## Li6Zr4S11 (C2/m, No. 12)
r²SCAN, of the electrons alone, at long wavelengths results
optical refractive index: 2.605
birefringence Δn: 0.483

## ordered Cs0.5Na0.5AuTe (Ibam, No. 72)
r²SCAN, of the electrons alone results
optical refractive index: 2.401

## Li2ZnSe2 (P2/m)
r²SCAN, of the electrons alone results
optical refractive index: 2.311
birefringence Δn: 0.088

## Ba3O2Te (Immm, No. 71)
r²SCAN, of the electrons alone results
optical refractive index: 2.146
birefringence Δn: 0.127

## LuZrO3I (C2/m, No. 12)
r²SCAN, of the electrons alone, at long wavelengths results
optical refractive index: 2.127
birefringence Δn: 0.063

## zinc-blende CdSe (F-43m)
r²SCAN, of the electrons alone results
optical refractive index: 2.562
birefringence Δn: 0.000
experiment: CdSe (P63mc): refractive index = 2.5 (300 K), size of the birefringence = 0.019 (single crystal, positive (ne > no))

## Sc2(CN2)3 (C2/m)
r²SCAN, of the electrons alone, at long wavelengths results
optical refractive index: 2.072
birefringence Δn: 0.786

## CsNbMoO6 (Cc, No. 9)
r²SCAN, of the electrons alone, at long wavelengths results
optical refractive index: 2.151
birefringence Δn: 0.102

## NaMgSeCl (Pmc21, No. 26)
r²SCAN, of the electrons alone, at long wavelengths results
optical refractive index: 1.735
birefringence Δn: 0.117

## TlCuS (P4/nmm, No. 129)
r²SCAN, of the electrons alone, at long wavelengths results
optical refractive index: 3.563
birefringence Δn: 0.429

## BaLaCuS3 (P21/m)
r²SCAN, of the electrons alone results
optical refractive index: 2.370
birefringence Δn: 0.214

## Na2ThSb2 (P-3m1, No. 164)
r²SCAN, of the electrons alone, at long wavelengths results
optical refractive index: 3.200
birefringence Δn: 0.702

## rhombohedral BaTiO3
r²SCAN, of the electrons alone results
optical refractive index: 2.292
birefringence Δn: 0.109
experiment: BaTiO3 (P4mm): refractive index = 2.39 (single crystal, wavelength not explicitly stated), size of the birefringence = 0.064 (single crystal, at 600 nm)

## palmierite-type Ba3Nb2O8
r²SCAN, of the electrons alone, at long wavelengths results
optical refractive index: 1.886
birefringence Δn: 0.030

## NiSiS (Pca21)
r²SCAN, of the electrons alone, at long wavelengths results
optical refractive index: 4.378
birefringence Δn: 0.063

## α-LiAlO2
r²SCAN, of the electrons alone, at long wavelengths results
optical refractive index: 1.706
birefringence Δn: 0.049
experiment: LiAlO2 (phase not stated): refractive index = 1.606 (at 589 nm, along c)

## FrLaO2 (R-3m)
r²SCAN, of the electrons alone, at long wavelengths results
optical refractive index: 1.999
birefringence Δn: 0.082

## BaEr2Si3O10 (P21/m)
r²SCAN, of the electrons alone, at long wavelengths results
optical refractive index: 1.747
birefringence Δn: 0.026

## BaHAsO3 (P21/m, No. 11)
r²SCAN, of the electrons alone, at long wavelengths results
optical refractive index: 1.843
birefringence Δn: 0.051

## NaCe2N3 (Immm)
r²SCAN, of the electrons alone, at long wavelengths results
optical refractive index: 3.091
birefringence Δn: 0.325

## NaTl2GaF6 (Fm-3m)
r²SCAN, of the electrons alone, at long wavelengths results
optical refractive index: 1.700
birefringence Δn: 0.000

## Hg3OCl (C2/c)
r²SCAN, of the electrons alone, at long wavelengths results
optical refractive index: 2.554
birefringence Δn: 0.162

## BiThO3(IO3) (Pbca, No. 61)
r²SCAN, of the electrons alone, at long wavelengths results
optical refractive index: 2.243
birefringence Δn: 0.068

## Na4Nb3SbO12 (R-3)
r²SCAN, of the electrons alone, at long wavelengths results
optical refractive index: 2.210
birefringence Δn: 0.008